Calculated properties

hydroxylated α-cristobalite SiO2(101) (single silanols, 4.9 OH/nm²), band of the C-H stretch of CH3 bonded to N (one mode per cell) at the reacting site after the step B-O-H* + Hf(NMe2)4 → B-O-Hf(NMe2)3* + HNMe2 (earlier: BCl3 binds at O-H and loses Cl as HCl, then H2O replaces the grafted group's Cl with OH, releasing HCl (twice)), 1.6 nm² supercell / rev-vdW-DF2 (remark: the product may have lower forms) / mean length of the stretching bonds 1.108 Å